Computed values

We ran hybrid DFT (HSE06) on an O vacancy with added H near the interface of amorphous SiO2 on amorphous InGaZnO4 (model 2) (3.2 Å into the amorphous InGaZnO4 from interface 1) (remark: one site in one model; one charge is only metastable; the passivant doesn't stay bonded at the defect; includes a wider rearrangement of the stack; an unsure charge correction; this method missed its lab check) and found that its (+3/+2) charge transition level above the VBM of amorphous InGaZnO4 is 4.01 eV.

We ran DFT (r2SCAN) on an O vacancy near the interface of amorphous Al2O3 on amorphous InGaZnO4 (0.2 Å into the amorphous InGaZnO4 from interface 1) (remark: one site in one model; one charge is only metastable; the glass itself may hold the carrier; a lower structure may be missing; the same calculation in HSE06 missed its lab check) and found that its (+2/+1) charge transition level above the VBM of amorphous InGaZnO4 is 2.27 eV and its (+2/0) charge transition level above the VBM of amorphous InGaZnO4 is 1.75 eV.

We ran hybrid DFT (HSE06) on tungsten on the gallium site near the interface of a-HfO2 on a-InGaZnO4 (d_int = 2.8 Å (in a-InGaZnO4, from interface #1)) (remark: one site in one model; one charge is only metastable; the glass itself may hold the carrier; this method missed its lab check) and found that its (+3/+2) charge transition level above the VBM of amorphous InGaZnO4 is 2.83 eV and its (+3/+1) charge transition level above the VBM of amorphous InGaZnO4 is 2.68 eV.